Within rev-vdW-DF2//r²SCAN+rVV10, a neutral B atom on Al's site in adsorbate-free AlN(11-20) (1.07 nm² supercell) (remark: r2SCAN+rVV10 missed its lab check) is found to have an energy change on moving the solute from the fifth atomic layer to the top atomic layer (negative if favourable) of -2.17 eV, a layer-5-to-layer-2 segregation energy, counting atomic layers (negative means favourable) of -0.31 eV, an energy of segregation to atomic layer 3 from atomic layer 5 (negative values favor segregation) of -0.02 eV and an energy change on moving the substituent from the fifth atomic layer to the fourth (negative if favourable) of -0.08 eV.
Within transition-state theory on r²SCAN+rVV10, the etch step *TaBr2 + *Br → TaBr3(g) (the Ta is an adatom, and takes Br from the terrace) on Br-covered Ta(110) (3.3 Br atoms per nm² on the terrace) (1.23 nm² supercell) (remark: not checked against measurements; other bonds change too; the products lie above the transition state) is found to have a log10 k for crossing the barrier at 25 °C (k in s⁻¹) of -2.3, a log10 k for crossing the barrier at 250 °C (k in s⁻¹) of 4.0 and a log10 k for crossing the barrier at 600 °C (k in s⁻¹) of 7.4.
an O vacancy with added 2 H near the interface of monoclinic HfO2(001) on amorphous SiO2 (0.2 Å into the monoclinic HfO2 from interface 1) was studied in HSE06 (remark: one site in one model; the passivant doesn't stay bonded at the defect; the defect moves or rebonds away from this site), where its M_tot (spin) for charge state +4 equals 0.00 Bohr magnetons.
the transition state for gas-phase oxidative addition of CH3CH2I to RhH(CO)3 to give RhH(C2H5)I(CO)3 (along the singlet reaction coordinate) was studied in ωB97X-D3(BJ), where its magnitude of the imaginary wavenumber equals 476 1/cm and its sum of Hirshfeld atomic charges Σq over the fragment from reactant 1 equals 0.02 e.
Within ωB97X-D3(BJ), gaseous Pt(OH)(Me-amd) (name: (N,N'-dimethylacetamidinato)(hydroxo)platinum) is found to have a Pt–O distance of 1.916 angstrom, a minimum Pt–N distance between central atom and ligand of 1.990 angstrom, a maximum centre-to-ligand Pt–N distance of 2.034 angstrom, a θ_N-Pt-N of 63 °, a smallest N–Pt–O valence angle of 133 ° and a largest N–Pt–O bond angle of 164 °.
the gas-phase reaction Ta(NtBu)(NMe2)3 + NH3 → Ta(NtBu)(NH2)(NMe2)2 + HNMe2 was studied in PBE0-D3(BJ) (remark: not checked against measurements), where its enthalpy of reaction at 298 K equals 9.7 kJ mol⁻¹ and its entropy of reaction, ΔS_rxn (T = 298 K, P = 1 bar) equals 44 J/(mol K).
Within RPBE, an ordered alloy with P substituting for 1 of 8 As atoms in As1 Ga1 [F-43m] (neutral Ga8As7P supercell, space group F-43m, (111)[11-2] shear, all other stress components relaxed) is found to have a true shear stress τ at γ = 1.4% of 0.47 GPa, a true shear stress τ at γ = 3.5% of 1.12 GPa, a true shear stress τ at γ = 7% of 2.12 GPa, a true shear stress τ at γ = 10.5% of 2.98 GPa, a true shear stress τ at γ = 14% of 3.71 GPa and a true shear stress τ at γ = 17.5% of 4.31 GPa.
Within r²SCAN+rVV10, the reaction WF6 → WF5* + F* (dissociative adsorption) on bare monoclinic WO3(001) (1.08 nm² cell) (remark: not checked against measurements) is found to have a reactant adsorption energy (negative if bound) of -0.68 eV, a reaction energy with the separated reactants as the zero of energy, to the product of -0.58 eV and a reaction energy at the most stable site found, from separated reactants to product of -0.97 eV.
the gas-phase protolysis Pt(CH3)3Cp + HI → Pt(CH3)2CpI + CH4 was studied in ωB97X-D3(BJ), where its length of the first reactant's platinum–carbon bond undergoing reaction equals 2.05 angstrom, its Mayer bond order (MBO) of the reactive Pt–C bond in the first reactant equals 0.94, its q(Pt) (Hirshfeld, reactant 1) equals 0.49 e, its second reactant's reacting H–I bond length equals 1.61 angstrom and its BO_Mayer(H–I) of the reacting bond in reactant 2 equals 0.99.
A C atom (in a molecule with no bond to the surface; bonded to 3 H and N; one of 6 alike) of intact adsorbed ZrCp(NMe2)3 on α-cristobalite SiO2(101) with 4.9 Q³ silanols/nm² (at a coverage of 0.61/nm²) was studied in r²SCAN on r²SCAN+rVV10 geometries (remark: at best metastable, as a reacted form is lower), where its ground-state Bader charge of C equals 0.33 e, its Bader charge of C with the core hole (hole charge included) equals -0.77 e, its adsorbate Bader electron gain in the core-hole state (overstates charge transfer) equals 0.06 and its spread of the C 1s initial-state shifts across like atoms (highest minus lowest) equals 0.66 eV.
The complex formed by Cl on the C site and Sc on the Si site in 4H-SiC [P63mc] (4H polytype, charge +1, spin 1/2, on the quasi-cubic site of C and the quasi-cubic site of Si, about Cs symmetry, nucleus: Si with 4 C at 1.88 to 1.90 Å, 3.31 Å from the atom with the most spin) was studied in DD-PBE0 on HSE06 geometries (remark: the isotropic part lacks core polarization), where its Si-29 contact hyperfine constant equals -85.5 MHz and its ²⁹Si dipolar hyperfine coupling T (A∥ = a_iso + 2T) equals -1.98 MHz.
the breaking of the Si-N bond by HF2⁻(aq) in SiN_x modeled as the cluster Si(OH)3-NHSi(NH2)3 (1 M etchant, 3 more waters treated explicitly, associative channel) was studied in PBE0-D3(BJ)/SMD//B3LYP-D4 (remark: this method missed its lab check; ωB97M-V's Si-N barriers are far below those from measured etch rates), where its ΔG‡ at 25 °C (maximum rise in G from the reactants or any prior minimum) equals 66.1 kJ mol⁻¹ and its base-10 logarithm of the per-bond Eyring rate in s⁻¹ at 25 °C and an etchant concentration of 1 mol L⁻¹ equals 1.2.
an intermediate in the oxidative addition reaction RuCl2(CO)2 + CH4 → RuH(CH3)Cl2(CO)2 in the gas phase (singlet state, old and new bonds both present) was studied in PW6B95-D3(BJ)//ωB97X-D3(BJ) (remark: not checked against measurements), where its enthalpy relative to the separated reactants at 298 K equals -19.4 kJ mol⁻¹.
Within rev-vdW-DF2, the Al(CH3)2Cl* → Al(CH3)2* + Cl* step on Al3Ti(110) with Al termination and 10.0 Cl per nm² preadsorbed (supercell area of 1.4 nm²) (remark: the surface itself rearranges; counts from the reactant's rearranged layer; may include a further rebuilding of the surface) is found to have an Al-Cl bond length in the transition state (breaking bond) of 2.86 angstrom, an imaginary frequency of the transition state (magnitude, rigid slab) of 75 1/cm, a transition-state net Bader charge of the adsorbate of -0.96 e and an E_ZPE(TS) − E_ZPE(IS) of -0.01 eV.
Within PBEsol, the band of the bend of OH bonded to two Zn (mixed with the bend of OH bonded to Ga; the higher in wavenumber of 2 such; one mode per cell) at the reacting site before the step O-H* + O-SiH2(NHtBu)* → (O)2SiH2* + tBuNH2 (earlier: SiH2(NHtBu)2 binds at O-H and loses NHtBu as tBuNH2) on amorphous InGaZnO4 surface model (OH coverage = 6.9 nm⁻²) (1.2 nm² surface cell) (remark: such values missed their lab check in r2SCAN+rVV10; one small patch, and a learned potential made the glass) is found to have an ω_harm of 916 1/cm.
An O atom (bonded to 1 Ga and 2 Zn at 1.78 to 1.92 Å) in amorphous Ga-Zn mixed oxide with a molar Ga-to-Zn ratio of 1:1 (non-defective cell, melt-quench realization 4) was studied in r²SCAN with semicore states (remark: such values missed their lab check; a learned potential made the glass; the sign means little, as η is near 1), where its ¹⁷O C_Q equals 3.80 MHz.